DFT results

Crystal, Space group, System, Functional, Result
W3MoO12, Amm2, -1.2% uniaxial strain along [010], PET-MAD-S 1.6 (machine-learned potential), strain energy Es 1.317 meV/atom; uniaxial stress σ (positive in tension) -2.514 GPa
tetragonal RuCu, "P4/mmm, tetragonal", -, DFT (r2SCAN), V/N 12.8 Å^3/atom